DFT results

[r2SCAN meta-GGA] FeCo2Ni (P3m1), on the lattice of IrCo2Ni: density of states within about 0.2 eV of the Fermi energy = 0.804 states/eV per atom, average electron speed at the Fermi level = 3.200 10⁵ m/s, spin polarisation in the vicinity of the Fermi level = -66.77 %, largest on-site spin moment = 2.930 Bohr magnetons
[PBE+D3(BJ)] SbVSe4 (P-6m2): density of states within about 0.2 eV of the Fermi energy = 0.418 states/eV per atom, spin polarisation in the vicinity of the Fermi level = -21.95 %, largest on-site spin moment = 0.952 Bohr magnetons
[DFT-LDA] PtTiSe4 (C2/m, no. 12): density of states within about 0.2 eV of the Fermi energy = 0.281 states/eV per atom
[DFT (PBEsol)] AlNi2As (Pmc2_1, no. 26), (100) in-plane biaxial strain of +3%: density of states within about 0.2 eV of the Fermi energy = 0.380 states/eV per atom, E_strained − E_unstrained = 10.78 meV atom⁻¹, mean biaxial stress (tension positive) = 4.228 GPa
[r2SCAN meta-GGA] MoMnB2 (I-4m2, no. 119): density of states within about 0.2 eV of the Fermi energy = 0.329 states/eV per atom, spin polarisation in the vicinity of the Fermi level = -21.28 %, largest on-site spin moment = 2.192 Bohr magnetons
[SCAN] HgPbSSe (Pmm2, no. 25), under 1.5 GPa: density of states within about 0.2 eV of the Fermi energy = 0.205 states/eV per atom, average electron speed at the Fermi level = 7.881 10⁵ m/s
[DFT (PBE)] AuPt (R-3m, no. 166): density of states within about 0.2 eV of the Fermi energy = 0.603 states/eV per atom, average electron speed at the Fermi level = 6.215 10⁵ m/s, arithmetic mean of the Voigt and Reuss shear moduli = 45.03 GPa, VRH-averaged elastic modulus E = 125.2 GPa, c11 = 284.2 GPa, c12 = 150.3 GPa
[LAK] ordered PtGe0.25Si0.75 (Pm, no. 6): density of states within about 0.2 eV of the Fermi energy = 0.228 states/eV per atom